compound	space group	system	method	formation energy from the elements [eV per atom]	experiment
Ir3W	Pm-3m	-	PBE	-0.28	-
lithium indium molybdate	C2/c	-	PBEsol	-1.99	-
V5Si2	I4/mcm	NM calculation	r²SCAN	-0.27	-
neodymium vanadate	P6_222	-	r²SCAN	-3.15	-
NiAs-type magnesium selenide	-	-	r2SCAN+rVV10	-1.46	MgSe (phase not stated): formation enthalpy -65.2 kcal/mol, or -1.41 eV/atom (298 K)
ThAgAu2	Pmmn	-	r²SCAN	-0.56	-
ThCoGe2	Cmcm	-	PBEsol	-0.74	-
K2H2TeO5	P-1	-	r²SCAN	-1.41	-
Al4AcBaH	P3m1	-	r²SCAN	-0.39	-
BaB2O3(OH)2	P2/c	-	r²SCAN	-2.38	-
IrSi2	Cmce	-	r²SCAN	-0.52	-
SnTi3LaSb3	P3m1	-	r²SCAN	-0.62	-